| Crystal | Symmetry | Theory | Result |
|---|---|---|---|
| tetragonal RaGd2PdO5 | P4/mbm, No. 127 | r²SCAN shifted to the HSE06 gap | direct-transition absorption onset at α = 1 × 10⁴ cm⁻¹ 4.02 eV; calculated absorption onset relative to the band gap 0.16 eV; direct-transition absorption onset at α = 10 × 10⁴ cm⁻¹ 4.30 eV; direct optical absorption coefficient α at λ = 589 nm 0.00 per μm; ideal solar cell efficiency for a 0.5 μm thick absorber with direct absorption only 0.0 % |
| cubic BaRu4Sb12 | Im-3, No. 204 | r2SCAN | barium 5d density of states at the Fermi energy per eV per barium atom 0.088; ruthenium 4d density of states at the Fermi energy per eV per ruthenium atom 0.62; antimony 5s density of states at the Fermi energy per eV per antimony atom 0.007; antimony 5p density of states at the Fermi energy per eV per antimony atom 0.29 |
| stannite-type copper cobalt tin sulphide | - | r2SCAN | in-plane electron effective mass m*ab 1.2 m₀; electron m* (∥ c) 9.4 m₀ |
| tetragonal Ti2ZnIn | I4/mmm, No. 139 | r2SCAN | bare Drude plasma energy 3.67 eV; lowest bare plasma energy over all polarisations 2.08 eV; first (lowest) plasmon energy 14.18 eV; solar absorptance αs (opaque) 46 %; T_vis of a 10 nm film 25 %; width of the photon-energy range with hyperbolic dispersion 0.00 eV |
| monoclinic BiSe2 (bismuth diselenide) | C2/m, No. 12 | r²SCAN+rVV10 | first-order pressure coefficient of the electronic gap -78.8 meV/GPa; calculated dE_g/d ln V 2.42 eV; calculated direct-gap volume deformation potential aV 2.61 eV; hydrostatic bulk modulus 30.6 GPa |
| orthorhombic KMgAuTe2 | Cmme, No. 67 | HSE06 | calculated lowest direct bandgap 2.68 eV; calculated SOC-corrected band gap 2.43 eV; calculated spin-orbit-corrected direct band-gap energy 2.55 eV |
| MnCO3 | Pnma | HSE06 | calculated E_gap 5.4 eV |
| tetragonal Y3TaPd12 | P4/mmm, No. 123 | r2SCAN | ⟨V_Bader⟩(Y) 13.2 Å^3; ⟨V_Bader⟩(Ta) 13.1 Å^3; ⟨V_Bader⟩(Pd) 17.8 Å^3 |